{"compound": "Sr2RuSnO6", "space_group": "I4/m, no. 87", "method": "PBEsol", "a-axis lattice constant [Å]": 5.580, "length of lattice vector c [Å]": 8.107, "volumetric mass density [g/cm³]": 6.461, "mean nearest-neighbour distance [Å]": 2.105, "minimum distance from Sn to its nearest neighbors [Å]": 2.048, "longest Sn bond length in the first coordination shell [Å]": 2.072}
{"compound": "Ti9Nb", "space_group": "P-6m2, no. 187", "system": "-3% uniaxial strain along [0001]", "method": "r2SCAN", "atomic volume [A^3/atom]": 17.2}